Calculations on the gas-phase reaction MeCpH → cyclo[C(CH2)CH2CHCHCH] + H (MeCpH: 1-methylcyclopentadiene) with optB88-vdW//PBE0-D3(BJ) (remark: not checked against measurements) yield a molar reaction enthalpy at 298 K of 326.2 kJ mol⁻¹.
With RPBE//PBE0-D3(BJ), we obtain for the gas-phase reaction PtF2 → PtF + F (remark: not checked against measurements; spin-orbit coupling is treated only roughly) a molar reaction enthalpy at 298 K of 447.0 kJ mol⁻¹.
With PBE0-D3(BJ)//ωB97X-D3(BJ), we obtain for the gas-phase ligand exchange Pt(MeCp)(CH3)3 + AlCl3 → Pt(MeCp)(CH3)2Cl + Al(CH3)Cl2 (remark: not checked against measurements) a ΔH of reaction at 298 K of 59.8 kJ mol⁻¹.
Calculations on the gas-phase reaction cyclo[CH2CHCHCH2CHCHCHCH] → cyclo[CHCHCHCHCHCHCHCH] + H2 with r2SCAN+rVV10//PBE0-D3(BJ) (remark: not checked against measurements) yield a molar reaction enthalpy at 298 K of 94.6 kJ mol⁻¹.